Simulation summary

We ran r²SCAN with HSE06 band edges on Se on S's site in CuAlSeS [I212121] (in the growth that favours it most) and found that its formation energy ΔEf with the Fermi level at the center of the bandgap is -0.02 eV.